First-principles data

At the PET-OMat-S (machine-learned potential) level, HfCuSn (P6₃/mmc) shows a lowest ω_opt(Γ) (< 0 if imaginary) of -89.91 cm^-1. According to SCAN, InGa₂B₂Bi₅ (R3m) has a density of states within about 0.2 eV of the Fermi energy of 0.180 states/eV per atom. At the r2SCAN level, NbRh₂Co (Ama2) (remark: doubtful: the cells may be in different spin or electronic states, so their differences needn't come from the stated change) shows an average volume per atom of 14 Å³/atom. According to SOGGA, Ta₂ReS₃Se₃ (Cm) has a density of states within about 0.2 eV of the Fermi energy of 0.366 states/eV per atom. At the r2SCAN+rVV10 level, CoAl₂Si₂ (C2/m) (remark: doubtful: it includes the strain energy of another functional's geometry) shows an enthalpy of formation of -0.2 eV per atom. According to LAK, MgBi₂O₆ (P3̄1m) has an average volume per atom of 13 Å³/atom. At the HSE06 level, Si₆CSn₄Ge (P1) shows a calculated energy band gap of 0.4 eV. According to r2SCAN, Te₃MoO₁₂ (Pmmm) (lattice parameters set to W₃MoO₁₂ values) has an average nearest-neighbor distance ⟨dNN⟩ of 1.900 angstrom and an average nearest-neighbor distance at the 6-coordinate Te site of 1.902 angstrom. According to r2SCAN+D3(BJ), 1T'-tantalum ditelluride (P = 6 GPa) has a longest Ta bond length in the first coordination shell of 2.853 angstrom and a relative volume variation of -10.10 %. At the PBE0 level, C₆H₄F₈N₂O₆ (P1̄) (under uniaxial strain of -1.5% in the [100] direction) shows a calculated minimum direct band gap of 7.197 eV. At the HSEsol level, Ni₃Pb (Pm3̄m) (lattice parameters set to Pd₃Pb values) shows a calculated energy band gap of 0.0 eV. At the WC level, Sc₂PdAg (Fm3̄m) shows a density of states within about 0.2 eV of the Fermi energy of 0.812 states/eV per atom, an average electron speed at the Fermi level of 4.616 10⁵ m/s, a modulus of rigidity (Hill average) of 34.93 GPa, a Young's modulus (Voigt–Reuss–Hill average) of 94.99 GPa, a second-order elastic constant C11 of 144.7 GPa and a second-order elastic constant C12 of 96.75 GPa.